{"compound": "breakdown of Al(CH₃)₃ already adsorbed on rhodium (111) into Al(CH₃)₂* and CH₃*", "method": "rev-vdW-DF2", "remark": "this method missed its lab check", "activation barrier relative to the adsorbed reactant [eV]": 0.00, "apparent activation energy relative to the gas-phase reactant [eV]": -2.22}
{"compound": "the reaction SiH3SiH2* → SiH3* + SiH2* on Co/Si-terminated CoSi2(110)", "method": "harmonic transition-state theory on optB88-vdW//rev-vdW-DF2", "remark": "the same calculation in rev-vdW-DF2 missed its lab check on barriers; a bond is so stretched that an adsorbate may be little more than its pieces; the barrier may be far too high, as the path may not begin at the reactant's lowest pose; an earlier saddle may be higher", "log10(k_1/s⁻¹), forward step, T = 200 °C": 7.2, "log10(k_1/s⁻¹), forward step, T = 300 °C": 8.1, "log10(k_1/s⁻¹), forward step, T = 400 °C": 8.8}
{"compound": "wurtzite AlN with Mg on 8.33% of the cation sites and Zr on 8.33% of the cation sites", "system": "(0001) film at -1% biaxial strain, one quasi-random Al40Mg4Zr4N48 cell", "method": "DFT (PBEsol)", "remark": "not checked against measurements", "a [Å]": 3.151, "c lattice parameter [Å]": 5.047}
{"compound": "process e⁻ + In(SH) → In⁻ + SH (DEA, gas phase)", "method": "CCSD(T)//ωB97X-D3(BJ)", "remark": "not checked against measurements; an atom's spin-orbit lowering may be too small", "thermodynamic threshold energy at 0 K [eV]": 2.89}